Simulation summary

| formula | theory | remark | W-rich formation energy for charge state q = 0, with sulfur supplied from α-S [eV] | Se-rich formation energy for charge state q = 0, with sulfur supplied from α-S [eV] |
|---|---|---|---|---|
| substitutional S on one Se site with an adjacent Se vacancy on the opposite side of free-standing monolayer 2H-WSe2 | DFT-HSE06 | a lower bound, as the guest's own compounds aren't counted; not checked against measurements | 0.49 | 2.44 |